Computed values

HSE06 gives Pb$_2$Ba$_2$SbSe$_2$Br (I4/mmm) (remark: doubtful: the cell and its end members may not have kept one structure) an enthalpy of mixing ΔH$_{mix}$ from the I4/mmm end members Ba$_4$SbSe$_2$Br and Pb$_4$SbSe$_2$Br of 11.55 meV atom⁻¹.